Calculated properties

Q: What does MACE-MPA-0 (machine-learned potential) give for Fe4Co3PtNi2 (Amm2)?
A: The minimum optical phonon frequency ω_min at the Γ point (imaginary modes negative) is 96.93 1/cm.

Task: estimate the LDA result for Cu2SiS3 (100) (Cmc21, No. 36) (t_film = 10.8 Å).
Answer: EA 3.76 eV

Task: estimate the HISS result for TaPd (110) (P4/mmm, No. 123) (t_film = 7.9 Å) (remark: doubtful: it includes the strain energy of another functional's geometry).
Answer: surface energy γ 2.61 J m-2

Q: What does PBEsol give for Ti3Sn2N5 (C2/m, No. 12)?
A: The near-Fermi-level density of states (DOS, window half-width ≈ 0.2 eV) is 0.429 states/eV per atom.

Task: estimate the HSE06 result for Mo12PtSi3 (Pmmm, No. 47).
Answer: near-Fermi-level density of states (DOS, window half-width ≈ 0.4 eV) 0.404 states/eV per atom

Q: What does PBEsol give for Li2MgZrSe2S2 (P2/m)?
A: The aggregate compressional wave velocity V_P is 4.959 km s⁻¹, the isotropic aggregate V_S is 2.917 km s⁻¹ and the Debye temperature (elastic) is 362.5 K.

Task: estimate the r²SCAN result for PtPdV6Si4 (Pm).
Answer: Si–neighbour distance averaged over the 10 closest atoms 2.595 Å

Q: What does r²SCAN+D3(BJ) give for Mg6Cd15Sb2Te19 (P1, No. 1) (well-separated dopants) (remark: doubtful: it includes the strain energy of another functional's geometry)?
A: The E(pair) − E(isolated defects) is 0.507 eV.

Q: What does PBEsol give for the (010) surface of VCr (Cmmm) (4.1 Å film)?
A: The E_vac − E_F is 4.87 eV.

Task: estimate the mBEEF result for ThCd2 (10-11) (P6/mmm, No. 191) (t_film = 15.9 Å).
Answer: E_vac − E_F 3.69 eV

Task: estimate the AM05 result for Cs2CaCl2I2 (I4/mmm) (remark: doubtful).
Answer: harmonic average of the effective mass of holes over crystal directions 1.320 m_0

Task: estimate the BLYP result for the neutral O vacancy (next to 1 Mn and 1 Ti) in Ba3Ti2MnO9 (P-3m1, No. 164) (30-atom supercell, referenced to the pure elements) (remark: doubtful: it includes the strain energy of another functional's geometry).
Answer: formation energy E_f 3.56 eV

Q: What does PBEsol+DMFT give for C substituting for P in Hf4FeP (P4/mcc) (1 in 4)?
A: The maximum long-time d-shell magnetic moment in the paramagnetic phase is 0.241 μ_B and the max. instantaneous d moment is 1.730 μ_B.

Q: What does PET-MAD-S 1.6 (machine-learned potential) give for a neutral B interstitial in PdCuSn4 (Fmmm, No. 69) (24-atom supercell, referenced to the pure elements)?
A: The formation energy E_f is 2.40 eV.

Task: estimate the r²SCAN result for ordered Sc4CNSe0.5S1.5 (C2/m, No. 12).
Answer: atomic volume 15.1 Å³ per atom

Task: estimate the PBEsol result for Ag5ZnSb (P4/mmm, No. 123).
Answer: ΔH_f 0.07 eV per atom